First-principles data

RbKBeBr4 (P21/m) was studied in r²SCAN+rVV10 shifted to the HSE06 gap, where its threshold energy for direct absorption of 1 per micrometer equals 6.01 eV, its calculated optical absorption onset relative to E_g equals 0.21 eV, its threshold energy for direct absorption of 10 per micrometer equals 6.83 eV, its direct optical absorption coefficient α at λ = 589 nm equals 0.00 per μm and its limiting efficiency of a 0.5-micrometre-thick solar cell based on the direct absorption spectrum equals 0.0 %.
Within r²SCAN+rVV10 shifted to the HSE06 gap, K6I5Br (No. 12) is found to have a threshold energy for direct absorption of 1 per micrometer of 5.04 eV, a calculated optical absorption onset relative to E_g of 0.02 eV, a threshold energy for direct absorption of 10 per micrometer of 5.97 eV, a direct optical absorption coefficient α at λ = 589 nm of 0.00 per μm and a limiting efficiency of a 0.5-micrometre-thick solar cell based on the direct absorption spectrum of 0.0 %.